DFT results

Calculations on KGeI3 (potassium germanium iodide) (space group R-3, No. 148) with optB86b-vdW yield a net spin moment of 0.0 μB per atom.
With HSE06, we obtain for Pb2TeI2 (space group P-3m1, No. 164) a calculated E_g^dir of 2.00 eV.
With r²SCAN, we obtain for Ti2CdN (space group P63/mmc, No. 194) an E_form of -1.1 eV per atom.
Calculations on AgSc4InS8 (space group F-43m, No. 216) with HSE06 yield a calculated band-gap energy of 1.3 eV.
With PBE, we obtain for a (010) slab of La3Ru (space group Pnma, No. 62) an E_surf of 0.7 J m-2.
With r²SCAN, we obtain for SmNi2Ge2 (space group I4/mmm, No. 139) an average volume per atom of 16 A^3/atom.
With PBE bands matched to HSE06, with golden-rule ionisation and PBE phonon scattering in an energy-diffusion equation, we obtain for a Ga3InP4 film of thickness 0.97 µm and doping density 1 × 10^16 cm^-3 a field strength for a hole impact ionisation rate of 10⁴ per cm of 0.503 MV/cm.
With r²SCAN, we obtain for Cs3WO4F (space group I4/mcm, No. 140) a r2SCAN high-frequency relative permittivity of 2.64.
Calculations on the (101) surface of rutile TaO2 (space group P42/mnm) with r²SCAN yield an E_surf of 1.3 J m-2.
With r²SCAN, we obtain for LiMg2InO4 (space group Cmmm, No. 65) a net spin moment of 0.0 μB per atom.
Calculations on a (0001) slab of Ba2Th5Si12 (space group P6/mmm, No. 191) with r²SCAN+rVV10 yield an E_vac − E_F of 3.1 eV.
With r²SCAN+rVV10, we obtain for AlOF (aluminium oxyfluoride) (space group Pmmn, No. 59) an E_form of -3.5 eV per atom.
With r²SCAN, we obtain for LaNi4Cd (space group P63mc, No. 186) a net spin moment of 0.2 μB per atom.
Calculations on Ge, doped with 10^19 cm⁻³ Ga, grown at 700 °C with r²SCAN yield a log₁₀(p/cm⁻³) of 19.01, an acceptor level E_A of 0.00847 eV, a base-10 logarithm of the equilibrium solubility in cm⁻³ of 20.82 and a supersaturation Δμ of -0.864 eV.
With mBJ, we obtain for chalcopyrite lithium aluminum telluride a calculated difference between the lowest direct gap and the fundamental band gap in mBJ of 0.09 eV.
With r²SCAN+rVV10, we obtain for the (210) surface of B2 TiZn (space group Pm-3m) an E_surf of 2.5 J m-2.